First-principles data

(NH4)2MgF4 (P21/c) was studied in r2SCAN+rVV10, where its in-plane electron mass equals 0.54 m_0, its density of states effective mass for electrons equals 0.55 m_0, its conduction band effective density of states N_c at 300 K equals 1e+19 per cm³, its E_CB2 − E_CB1 equals 2.72 eV, its hole effective mass m_h* equals 3.8 m_0 and its in-plane hole effective mass m*_h,∥ equals 2.5 m_0.
Within r2SCAN+rVV10, Ca2Br3Cl (C2/m) is found to have an in-plane electron mass of 0.76 m_0, a density of states effective mass for electrons of 1.7 m_0, a conduction band effective density of states N_c at 300 K of 5.5e+19 per cm³, an E_CB2 − E_CB1 of 0.24 eV, a hole effective mass m_h* of 1.7 m_0 and an in-plane hole effective mass m*_h,∥ of 2.8 m_0.
Within r2SCAN+rVV10, Pd2S3 (Pmmn) is found to have an in-plane electron mass of 1.4 m_0, a density of states effective mass for electrons of 2.0 m_0, a conduction band effective density of states N_c at 300 K of 7e+19 per cm³, an E_CB2 − E_CB1 of 0.00 eV, a hole effective mass m_h* of 0.42 m_0 and an in-plane hole effective mass m*_h,∥ of 0.29 m_0.
Ag2RuBr4F2 (C2/m) was studied in r2SCAN+rVV10, where its in-plane electron mass equals 4.3 m_0, its density of states effective mass for electrons equals 3.6 m_0, its conduction band effective density of states N_c at 300 K equals 1.7e+20 per cm³, its ΔE to next CB (same spin) equals 0.05 eV, its hole effective mass m_h* equals 3.3 m_0 and its in-plane hole effective mass m*_h,∥ equals 2.3 m_0.
In the lab, Ga2Te3 (α, cubic, F-43m) shows a hole mass of 0.23 m_e. Ga2Te3 (gallium sesquitelluride) (C2/m) was studied in r2SCAN+rVV10, where its in-plane electron mass equals 0.16 m_0, its density of states effective mass for electrons equals 0.54 m_0, its conduction band effective density of states N_c at 300 K equals 9.9e+18 per cm³, its E_CB2 − E_CB1 equals 0.22 eV, its hole effective mass m_h* equals 0.45 m_0 and its in-plane hole effective mass m*_h,∥ equals 0.30 m_0.
Within r2SCAN+rVV10, P2Te4O13 (P2_1/c) is found to have an in-plane electron mass of 7.7 m_0, a density of states effective mass for electrons of 5.7 m_0, a conduction band effective density of states N_c at 300 K of 3.4e+20 per cm³, an E_CB2 − E_CB1 of 0.00 eV, a hole effective mass m_h* of 2.7 m_0 and an in-plane hole effective mass m*_h,∥ of 2.1 m_0.
VPS4 (P-1) was studied in r2SCAN+rVV10, where its in-plane electron mass equals 8.8 m_0, its density of states effective mass for electrons equals 7.4 m_0, its conduction band effective density of states N_c at 300 K equals 5e+20 per cm³, its ΔE to next CB (same spin) equals 0.10 eV, its hole effective mass m_h* equals 6.4 m_0 and its in-plane hole effective mass m*_h,∥ equals 6.0 m_0.
Within r2SCAN+rVV10, BiCdCl (Cm) is found to have an in-plane electron mass of 0.18 m_0, a density of states effective mass for electrons of 0.34 m_0, a conduction band effective density of states N_c at 300 K of 5.1e+18 per cm³, an E_CB2 − E_CB1 of 1.61 eV, a hole effective mass m_h* of 0.63 m_0 and an in-plane hole effective mass m*_h,∥ of 0.48 m_0.